Simulation summary

initially bare cubic TaN(100), then modified (added Cl: 5.2 per nm²), recoil ejection of Cl from the surface, kick along the outward normal to the Cl atom, which has 1 Cl-Ta bond to the surface and is outermost, 0.77 nm² cell at 0 K | r2SCAN molecular dynamics (remark: not checked against measurements; r2SCAN probably overstates the slab's magnetism) | outward kinetic energy left to the Cl once it has escaped (estimated after a recoil of 4.47 eV): 0.16 eV | outward kinetic energy left to the Cl once it has escaped (estimated after a recoil of 6.509 eV): 2.15 eV
OH-bearing amorphous InGaZnO4 in reconstructed form, with HCl added at 0.9 per nm², recoil ejection of Cl from the surface, 1.16 nm² slab at 0 K, outermost Cl launched along the outward normal, 1 bond to substrate In | r2SCAN molecular dynamics (remark: not checked against measurements; a learned potential made the glass) | outward kinetic energy left to the Cl once it has escaped (estimated after a recoil of 5.082 eV): 0.36 eV | outward kinetic energy left to the Cl once it has escaped (estimated after a recoil of 6.229 eV): 1.51 eV